DFT results

| Crystal | Symmetry | Case | Functional | Isotropic ¹³C hyperfine coupling constant [MHz] | ¹³C anisotropic hyperfine parameter b (A∥ = a + 2b) [MHz] | Voronoi atomic spin population ρ [electrons] | s-projected spin magnetization within the atom's PAW sphere [electrons] | Integrated p spin density inside the atomic PAW sphere [electrons] |
|---|---|---|---|---|---|---|---|---|
| 4H-SiC | P6_3mc, hexagonal | pair made of an As dopant on a Si site and a Si monovacancy, 4H polytype, charge -2, spin 1/2, on the quasi-cubic site of Si and the quasi-cubic site of Si, about C1 symmetry, nucleus: C with 3 Si at 1.78 Å, 3.38 Å from the atom with the most spin | DFT-HSE06 | 19.7 | 9.21 | 0.095 | 0.004 | 0.051 |